Formula & Symmetry & Case & Functional & Separation of the germanium–nitrogen neighbours most extended by the load when sheared to 17.5% strain [angstrom] & Separation of the germanium–nitrogen neighbours most extended by the load when sheared to 21% strain [angstrom] & Separation of the germanium–nitrogen neighbours most extended by the load when sheared to 22.8% strain [angstrom] \\
\hline
hexagonal Ge$_{3}$N$_{4}$ (germanium nitride) & P6$_{3}$/m & β-Si3N4-type structure, in shear on (01-10) along [0001], other stresses relaxed & DFT (r2SCAN) & 1.870 & 1.891 & 1.919 \\